Computed values

## CCo₄Fe₂Zn₂ (I4/mmm)
DFT (r2SCAN) results
mean Bader charge on iron atoms: 0.37 e
mean Bader charge on cobalt atoms: 0.03 e
mean Bader charge on zinc atoms: 0.20 e
mean Bader charge on carbon atoms: -1.25 e

## dinickel boride (Fm3̄m)
DFT (r2SCAN) results
mean Bader charge on nickel atoms: 0.12 e
mean Bader charge on boron atoms: -0.24 e

## BaFe₂P₂ (I4/mmm)
DFT (r2SCAN) results
mean Bader charge on barium atoms: 1.34 e
mean Bader charge on iron atoms: 0.54 e
mean Bader charge on phosphorus atoms: -1.21 e

## LuRe₂ (P6₃/mmc)
DFT (r2SCAN) results
mean Bader charge on lutetium atoms: 1.58 e
mean Bader charge on rhenium atoms: -0.79 e

## Sc3Hf3FeBi2 (P-62m)
DFT (r2SCAN) results
mean Bader charge on scandium atoms: 1.41 e
mean Bader charge on hafnium atoms: 0.67 e
mean Bader charge on iron atoms: -2.54 e
mean Bader charge on bismuth atoms: -1.85 e

## Zr3Ag2Zn4 (P-3m1)
DFT (r2SCAN) results
mean Bader charge on zirconium atoms: 1.17 e
mean Bader charge on silver atoms: -0.54 e
mean Bader charge on zinc atoms: -0.61 e

## La₄O₇S₃Si₂ (I4₁/amd)
DFT (r2SCAN) results
mean Bader charge on lanthanum atoms: 2.11 e
mean Bader charge on silicon atoms: 3.31 e
mean Bader charge on oxygen atoms: -1.59 e
mean Bader charge on sulfur atoms: -1.30 e

## Na2Tl2IrO6 (C2/m)
DFT (r2SCAN) results
mean Bader charge on sodium atoms: 0.89 e
mean Bader charge on thallium atoms: 1.37 e
mean Bader charge on iridium atoms: 1.90 e
mean Bader charge on oxygen atoms: -1.07 e

## MnS₅Sr₂U (Cmc2₁)
DFT (r2SCAN) results
mean Bader charge on strontium atoms: 1.56 e
mean Bader charge on manganese atoms: 1.18 e
mean Bader charge on uranium atoms: 2.08 e
mean Bader charge on sulfur atoms: -1.28 e

## Nb₂PdTe₅ (C2/m)
r2SCAN+rVV10 results
mean Bader charge on palladium atoms: -0.17 e
mean Bader charge on niobium atoms: 1.21 e
mean Bader charge on tellurium atoms: -0.45 e

## α-anhydrous magnesium sulfate
DFT (r2SCAN) results
mean Bader charge on magnesium atoms: 1.79 e
mean Bader charge on sulfur atoms: 4.13 e
mean Bader charge on oxygen atoms: -1.48 e

## C₁₂H₉ClN₂O₄ (P1̄)
r2SCAN+rVV10 results
mean Bader charge on carbon atoms: 0.17 e
mean Bader charge on hydrogen atoms: 0.15 e
mean Bader charge on oxygen atoms: -1.05 e
mean Bader charge on nitrogen atoms: -1.28 e
mean Bader charge on chlorine atoms: 3.30 e